Computed values

Task: estimate the DFT-r2SCAN result for a complex of H in an interstitial position and an As dopant on a Ge site in argutite (GeO$_2$) (charge 0, C1 symmetry, local vibrational mode: the highest of 2, mainly a stretch of O-H) (remark: the neighbours' giving way would lower it by roughly 3%).
Answer: anharmonic fundamental wavenumber (along this mode alone) 3176 cm-1, anharmonic first-overtone wavenumber 6086 cm-1, anharmonic fundamental wavenumber (with D in place of H) 2361 cm-1, anharmonic H/D wavenumber ratio 1.345 and anharmonic change of the wavenumber (from the harmonic one) -7.0 %